First-principles data

MoCu in Pmma was studied in r²SCAN, where its volume equals 13.6 Å³ per atom. Within GGA-PBEsol, ordered Zr$_{0.75}$Ti$_{0.25}$Se$_{2}$ in Cmmm (+3% strain applied along the [010] axis) is found to have a volume of 25.5 Å³ per atom. Within HISS, TaRuPt4 in F-43m is found to have a volume of 15.9 Å³ per atom. WAl$_{4}$ in I4/m was studied in LDA, where its volume equals 14.8 Å³ per atom. Within r²SCAN, In$_{2}$AlN$_{2}$P in P3m1 is found to have a volume of 16.8 Å³ per atom. Cs$_{2}$Ag$_{2}$ZrSe$_{4}$ in P1 was studied in GGA-PBEsol, where its volume equals 31.9 Å³ per atom. Within r²SCAN, Ga$_{2}$AlP$_{3}$ in Cm is found to have a volume of 20.3 Å³ per atom. Within r2SCAN+D3(BJ), In$_{2}$GaSe$_{2}$S in P3m1 (1 GPa) is found to have a volume of 25.9 Å³ per atom.